crystal & space group & functional & result \\
\hline
triclinic C$_2$H$_{10}$N$_2$Nd$_2$O$_{16}$S$_4$ & P$\bar{1}$ & r2SCAN+rVV10 & electrons per atom (filled shells, N 2p) 3.9; band centre from the valence band top (filled shells, N 2p) -6.61 eV; electrons per atom (filled shells, H 1s) 0.5; band centre from the valence band top (filled shells, H 1s) -5.61 eV; electrons per atom (filled shells, Nd 5d) 1.1; band centre from the valence band top (filled shells, Nd 5d) -3.81 eV \\
triclinic Hg$_3$Cs$_2$Ge$_2$S$_8$ & P$\bar{1}$ & HSE06 hybrid DFT & theoretical band gap 2.98 eV \\
cubic MnBi$_3$Ba$_4$O$_{12}$ & Im$\bar{3}$m & r2SCAN meta-GGA & volume 15.3 Å³ per atom \\
rhombohedral Ni$_2$Ac$_2$Se & R$\bar{3}$m & r2SCAN+rVV10 & colour CIELAB (L*) 70; colour CIELAB (a*) 0.00; colour CIELAB (b*) 4; colour CIELAB (C*) 4 \\
monoclinic Ca$_3$NS & C2/c & r2SCAN meta-GGA & field gradient Vzz (N) 0.61 ×10²¹ V/m²; field gradient's asymmetry (N) 0.70; quadrupole coupling size (N) 0.301 MHz; highest NQR line (N) 0.278 MHz \\
monoclinic CdCu$_2$GeTe$_2$Se$_2$ & C2 & r2SCAN+rVV10 & distance to the next valence band 0.03 eV \\
cubic RhO$_2$ & Pa$\bar{3}$ & r2SCAN meta-GGA & plasma frequency 2.42 eV; rms Fermi velocity 2.58 ×10⁵ m/s; resistivity times mean free path 23.2 ×10⁻¹⁶ Ω m²; spin polarisation of current -15 % \\
Ni5S4 & I-42m & r2SCAN meta-GGA & magnetic moment 0.13 μB per atom \\